{"formula": "silver(II) fluoride (AgF2)", "sg": "P21/c", "case": "freestanding sheet, 1-layer-thick film", "xc": "PBE+D3(BJ)", "formation energy [eV atom⁻¹]": -0.95}
{"formula": "Na2TaNbO6", "sg": "R-3", "case": "neutral antisite Na on the Nb sublattice, supercell size: 40 atoms", "xc": "PBEsol", "net spin magnetization integrated over the cell [μB]": 4, "max. atomic spin moment ms [μB]": 0.378}
{"formula": "CdCl2-type cobalt chloride", "xc": "PBEsol", "total magnetic moment per atom [μB per atom]": 1.00}
{"formula": "Zn2Cd2TeSe2S", "sg": "P2", "xc": "PET-OMAD-S (machine-learned potential)", "V/N [Å3/atom]": 25.6}
{"formula": "PdPtTe2(0 1 0) slab", "sg": "P21/m", "case": "4.0 Å thick film", "xc": "rev-vdW-DF2", "computed bandgap [eV]": 0.00}
{"formula": "ordered Sc0.5In0.5N", "sg": "R-3m", "xc": "PBEsol", "formation energy [eV atom⁻¹]": -0.92}
{"formula": "Ag2GaAlO4", "sg": "P-3m1", "case": "(11-20) surface, 4.5 Å film", "xc": "PBE", "avg. NN distance rNN [Å]": 1.904, "z_max − z_min of the slab's atomic positions [Å]": 3.168, "min. internuclear distance [Å]": 1.769}
{"formula": "InAlCO(11-20) slab", "sg": "P3m1", "case": "6.8 Å thick film", "xc": "PBEsol", "remark": "doubtful", "D(E) averaged from about 0.2 eV below to about 0.2 eV above EF [states/eV per atom]": 0.129}
{"formula": "Sr2InPO6(1 1 0) slab", "sg": "Fm-3m", "case": "10.9 Å thick film", "xc": "PBEsol+D3(BJ)", "computed minimum direct energy gap [eV]": 0.282}
{"formula": "Al2B2As3Sb(0 1 0) slab", "sg": "Cm", "case": "9.3 Å thick film", "xc": "HSE06", "EA [eV]": 4.16}
{"formula": "antifluorite magnesium silicide(1 1 1) slab", "case": "14.6 Å thick film", "xc": "PBE", "E_vac − E_VBM [eV]": 3.26}
{"formula": "ordered Ga0.8Al0.2N", "sg": "I-4", "case": "Se substitutional on N (next to 4 Ga), 1 of 15 replaced", "xc": "MACE-MPA-0 (machine-learned potential)", "substitution energy E_sub [eV]": 1.98}
{"formula": "α-quartz GeO2", "sg": "P3221", "case": "(0001) surface, 7.6 Å film", "xc": "PBE0@PBE", "E_vac − E_VBM [eV]": 10.02}
{"formula": "InGa2SbBi2", "sg": "P3m1", "xc": "PBEsol", "D(E) averaged from about 0.4 eV below to about 0.4 eV above EF [states/eV per atom]": 0.105}
{"formula": "B4AlNSb4", "sg": "Cm", "case": "neutral Li in an interstitial position, pure-element reservoirs, 30-atom supercell", "xc": "r²SCAN", "E_f [eV]": 0.19}
{"formula": "ScAl3C3", "sg": "P63/mmc", "case": "neutral O interstitial, 42-atom cell, from the pure elements", "xc": "SevenNet-0 (machine-learned potential)", "E_f [eV]": 0.42}
{"formula": "marcasite-type ruthenium ditelluride", "sg": "Pnnm", "xc": "HSEsol", "computed minimum direct energy gap [eV]": 1.726}
{"formula": "ZrSnS2Se2", "sg": "P2/m", "case": "freestanding sheet, thickness of 3 layers", "xc": "LDA", "cleavage energy [J m⁻²]": 0.24}
{"formula": "Mg3SSe2(11-20) slab", "sg": "P3m1", "case": "4.1 Å thick film", "xc": "r²SCAN", "EA [eV]": 2.97}
{"formula": "AgNiCuAl(1 1 0) slab", "sg": "P4mm", "case": "8.2 Å thick film", "xc": "PBEsol", "workfunction [eV]": 4.60}
{"formula": "ScInAl2O6", "sg": "R3", "xc": "PBEsol", "average electron effective mass [mₑ]": 0.39}
{"formula": "ordered Sc0.5Al0.5N(11-20) slab", "sg": "R3m", "case": "9.8 Å thick film", "xc": "PBE", "computed minimum direct energy gap [eV]": 1.977}
{"formula": "In2GaSe3", "sg": "P1", "case": "freestanding sheet, 1-layer-thick film", "xc": "LDA", "EA [eV]": 4.55}
{"formula": "TiSiC2", "sg": "P63mc", "xc": "PBEsol", "computed largest spacing between adjacent energy levels near the Fermi level [eV]": 1.126, "computed ε(lowest unoccupied) − ε(highest occupied) [eV]": 1.126}